DFT results

CsRbTlBi (Imm2) by r2SCAN meta-GGA -> lattice constant a 4.804 Å, lattice constant b 6.359 Å, lattice constant c 11.89 Å, density 5.776 g/cm³, mean distance to the nearest neighbour 3.483 Å, shortest distance between two atoms 3.080 Å
Ni3GeSe4 (I-42m) by DFT (PBEsol) (remark: without LO-TO splitting) -> top optical phonon 266 cm⁻¹
Fe₂CoAl(110) surface (F4̄3m, no. 216), 6.0 Å thick layer by HSE06 hybrid DFT -> density of states within about 0.2 eV of the Fermi level 0.262 states/eV per atom, spin polarisation near the Fermi level 10.68 %, largest spin moment on one atom 3.152 μB
Y₂CI₂ (R3̄m, no. 166), neutral vacant C site, supercell size: 35 atoms by r²SCAN+D3(BJ) -> mean outward shift of the defect site's first shell of neighbours 0.164 Å, largest shift of a host atom 0.174 Å
Rh4Co4Hg4Al3Ga (P-43m) by DFT (PBEsol) -> energy of formation -0.11 eV per atom
MgGa₅(110) surface (C2/m, no. 12), 7.3 Å thick layer by BEEF-vdW -> density of states within about 0.2 eV of the Fermi level 0.287 states/eV per atom
Ca₂Y₂Au₃ (R3̄m, no. 166) by SCAN+rVV10 -> density of states within about 0.2 eV of the Fermi level 0.684 states/eV per atom
Sr₃AgIn, slab model of the (001) surface, film thickness ca. 11 Å, Miller indices {110} in the underlying tetragonal lattice, Sn substitution at the outermost In positions by HISS -> calculated band gap 0.00 eV
Pt₂I₃Br₂Cl (P1, no. 1) by r2SCAN meta-GGA -> mean electron mass 0.53 electron masses
SiP (R3m, no. 160), 2D slab, 4 layers thick by DFT-LDA (remark: doubtful) -> electron affinity 4.92 eV
MnGa₂S₃Te (P1, no. 1), Zn incorporated on the Ga sublattice (site 1 of 2), 1/10 substitution by r2SCAN meta-GGA -> net spin moment of the cell 24 μB, largest spin moment on one atom 4.336 μB
Ga₆P₅Sb (Cm, no. 8) by HSE06 hybrid DFT -> volume 21.8 Å³ per atom
Al₃GaTe₁₀ (Cm, no. 8) by rev-vdW-DF2 -> volume 32.3 Å³ per atom
TaNb₄Cu₄Si₄ (I4/m, no. 87), neutral vacant Nb site, 26-atom cell, μ_i = μ_i(pure element) by r2SCAN meta-GGA -> defect formation energy 3.74 eV
GaSe (Fm-3m) by r2SCAN meta-GGA -> lattice constant a 5.472 Å, density 6.027 g/cm³, mean distance to the nearest neighbour 2.736 Å, mean distance from Ga to its 6 nearest neighbours 2.736 Å [observed: GaSe (phase not stated): density = 5040 kg/m³]
AuSnBi (P3m1, no. 156), Al incorporated on the Sn sublattice, 1/9 substitution by rMS-RPBEl -> density of states within about 0.4 eV of the Fermi level 0.489 states/eV per atom